{"compound": "orthorhombic Pt2Te", "space_group": "Cmcm, No. 63", "system": "(010) facet", "method": "r2SCAN+D4", "surface energy [J/m2]": 0.25}
{"compound": "trirutile-type Al2TeO6", "system": "temperature: 300, grain: 20", "method": "r²SCAN", "lattice thermal conductivity along c at 300 K by the Boltzmann equation in r2SCAN [W/(m K)]": 36.09}
{"compound": "AlSiCN", "space_group": "P3m1", "system": "(0001) surface", "method": "r²SCAN", "remark": "may be polar", "surface energy [J/m2]": 3.62}
{"compound": "orthorhombic Mn2HF3", "space_group": "C222, No. 21", "method": "r2SCAN+U", "volume [Å³/atom]": 14.0}
{"compound": "orthorhombic BeZnTe2", "space_group": "Pna2_1, No. 33", "method": "r2SCAN+rVV10", "volume [Å³/atom]": 25.1}
{"compound": "orthorhombic CdSb2", "space_group": "Pna2_1, No. 33", "method": "HSE06", "calculated band gap [eV]": 1.22}
{"compound": "trigonal MgAs2O6", "space_group": "P-31m, No. 162", "method": "HSE06", "net moment [μB/atom]": 0.00}
{"compound": "tetragonal BeAg2GeO4", "space_group": "I-4, No. 82", "method": "r²SCAN", "density [g/cm³]": 6.37, "energy above competing phases [meV/atom]": 19, "cohesive energy [eV/atom]": 4.57}